* wurtzite GaN with Sb on 8.33% of the cation sites, stress-free, one quasi-random Ga44Sb4N48 cell: r2SCAN+rVV10 CN_eff(Ga) 4.0, average length of bonds to Ga 1.955 Å, CN_eff(Sb) 3.1, average length of bonds to Sb 2.094 Å, CN_eff(N) 3.9, average length of bonds to N 1.961 Å
* face-centered cubic Ir, iridium-vacancy-assisted migration of iridium-site germanium, path: the lowest for long-range travel: DFT (PBEsol) (remark: this method missed its lab check) migration volume (positive if pressure raises the barrier) 2.5 Å³, minimum ∂E_m/∂ε_biax over orientations, (111) plane, tensile strain positive -161 meV/%, rate of change of the diffusion barrier with equibiaxial tensile strain in the (111) plane, highest value over orientations -24 meV/%, min. dE_m/dε over orientations (uniaxial stress ∥ [100], tensile ε > 0) -124 meV/%, maximum strain derivative of the migration barrier over orientations, uniaxial stress along [100] (tensile strain positive) 22 meV/%